DFT results

Formula; Symmetry; System; experimental value; Functional; Result
Ga2Te5; Cmc21; -; -; r2SCAN+rVV10; V/N 32 Å3/atom
F6MgPd; P312; -; -; DFT-r2SCAN; ΔH_f -2.4 eV atom⁻¹
trirutile CoO6Ta2; -; -; -; r2SCAN+U; "ρ_calc 8.31 g/cm^3; energy relative to competing phases -42 meV per atom"
AgBa2H2InP2; Pmna; -; -; DFT-HSE06; calculated energy band gap 1.7 eV
B2CTi2; R-3m; -; -; DFT-PBEsol; bulk resistivity at room temperature 6 μΩ-cm
AgGdO6Ti2; Pmn21; -; -; HSE06, on the structure from r2SCAN; HSE06 electronic dielectric constant 5.45
CaSb2Zn; I4/mmm; -; -; DFT-r2SCAN; incompressibility 45 GPa
Mg2SbN3; Imm2; -; -; DFT-r2SCAN; "ρ_calc 4.35 g/cm^3; energy relative to competing phases 46 meV per atom; E_coh per atom 3.88 eV atom⁻¹"
N2Sc3Zn; P63/mmc; -; -; DFT-r2SCAN; "ρ_calc 4.42 g/cm^3; energy relative to competing phases 97 meV per atom; E_coh per atom 5.35 eV atom⁻¹; total DOS at the Fermi energy 0.50 per eV per atom"
Co2Cs2PtTe6; P21/c; -; -; DFT-PBEsol; ΔH_f -0.5 eV atom⁻¹
Ga2MoO6; P42/mnm; (110) face; -; DFT-r2SCAN; E_vac − E_VBM 7.7 eV
Bi2CaO4; P1; -; -; Meep, on r2SCAN with the gap of HSE06; "wire-grid extinction ratio (ER) at λ = 193 nm 43.5 dB; TM transmittance of the wire-grid polarizer at 193 nm 27 %"
B2CNi2Sc; I4/mmm; (213) face, no spin; -; DFT-r2SCAN; electron work function 4.1 eV
Ca2Cu2I5O; C2/m; -; -; r2SCAN+rVV10; V/N 30 Å3/atom
O34RhTa13; P-1; -; -; r2SCAN+rVV10; total magnetic moment per atom 0.0 μB/atom
IrOsSb2Zr2; P-4m2; -; -; DFT-r2SCAN; V/N 21 Å3/atom
Hf2LiN4Zr; P4/mmm; -; -; DFT-r2SCAN; ΔH_f -1.8 eV atom⁻¹
TiTaSbO6; C2; (31-1) surface; -; DFT-r2SCAN; surface energy γ 0.9 J/m²
(SF3)(BF4); Pnma; element: S, hole: whole; -; r2SCAN, with a whole hole; "S K-edge E_0 (first inflection, FCH) 2477.9 eV; position of the first S K-edge XANES peak (full core hole) 2478.3 eV; cross-section σ at the first sulfur K-edge NEXAFS peak with a full 1s hole 1.358 Mb; photon energy of the most intense S 1s NEXAFS resonance with a full core hole 2478.3 eV"
MnNb2O6; Pbcn; -; -; r2SCAN+U; "shear modulus 64 GPa; Young's modulus (Y) 169 GPa"
NNbO3Zr; Pca21; -; -; DFT-HSE06; ΔH_f -2.7 eV atom⁻¹
F2K4O2; C2/m; -; -; DFT-HSE06; calculated direct gap E_g^dir 4.01 eV
Cd2P2Se6; R-3; -; band gap 2.28 eV (rhombohedral); G0W0 with spin-orbit coupling; calculated energy band gap 2.3 eV
B12Ta5Tm; Pmmm; -; -; DFT-r2SCAN; ΔH_f -0.7 eV atom⁻¹
Re2S3Se; P-1; -; -; Boltzmann equation in r2SCAN+rVV10; "proportion of κ_L due to wave-like phonon tunnelling at room temperature (Boltzmann equation, r2SCAN) 0.00 %; average frequency-normalised phonon broadening at room temperature from r2SCAN including dispersion interactions 0.3 %; lattice thermal conductivity (κ_xx + κ_yy + κ_zz)/3 at room temperature (r2SCAN, BTE) 35.67 W/mK"
Ag2NiGa2Te5; C2; -; -; DFT-HSE06; V/N 30 Å3/atom
CdI; R3m; -; -; r2SCAN+rVV10; V/N 37 Å3/atom
RaTe; Fm-3m; -; -; HSE06 with spin-orbit coupling where it matters, averaged at 300 K; HSE06 mean hole effective mass m_h* 0.59 m₀
CdO7Ti3; Cc; -; -; HSE06, of the electrons alone, at long wavelengths; "refractive index (RI) 2.287; n_max − n_min 0.111"
Ba2HfTe4; Pbam; -; -; r2SCAN+rVV10; ΔH_f -1.6 eV atom⁻¹
BaS4SeSnSr3; P1; -; -; r2SCAN+rVV10; "ρ_calc 4.20 g/cm^3; energy relative to competing phases 59 meV per atom; E_coh per atom 4.69 eV atom⁻¹"
As7In4Rb9; P-1; -; -; DFT-HSE06; calculated direct gap E_g^dir 0.99 eV